Ba8P4OH2 (I4/mmm, tetragonal), on the lattice of Ba8As4OH2
functional: HSE06
calculated min. direct gap: 1.305 eV

ScFeAl2O6 (P-3m1, trigonal)
functional: GGA-PBE
remark: not the ground state
magnetization M: 0.50 μ_B/atom

HfMo2CN2 (P3m1, trigonal), at 2 GPa
functional: PET-MAD-S 1.6 (machine-learned potential)
mean atomic volume: 12.4 Å³/atom

Al2AsN (P4/mmm, tetragonal), -3% uniaxial strain along [100]
functional: LDA
DOS within ~0.2 eV of EF: 0.145 states/eV per atom
E_strained − E_unstrained: 7.111 meV atom⁻¹
σ_uniaxial (tensile > 0): -6.441 GPa
average electron speed at the Fermi level: 4.914 10⁵ m/s

AuCl, sheet
functional: GGA-PBE
harmonic average of the effective mass of holes over crystal directions: 0.566 m_0

HfSeO, two-dimensional crystal
functional: GGA-PBEsol
remark: doubtful
conduction band minimum below the vacuum level: 2.60 eV

I-AuBr
functional: B3LYP
calculated min. direct gap: 3.038 eV

CuAlC2O6 (R-3), +1.5% biaxial strain in the (0001) plane, other dimensions held
functional: r²SCAN
E_strained − E_unstrained: 4.416 meV atom⁻¹
mean biaxial stress (tension positive): 5.009 GPa